Computed values

HSE06 predicts that HfTa2TiO8 in Cm has an electronic DOS in a window of about ±0.4 eV centered on the Fermi energy of 0.079 states/eV per atom.
MVS predicts that substitutional scandium on the aluminum site (Sc_Al) (6-fold site) in Al3Pt2 in P-3m1 (1 out of 18) has an electronic DOS in a window of about ±0.4 eV centered on the Fermi energy of 0.207 states/eV per atom.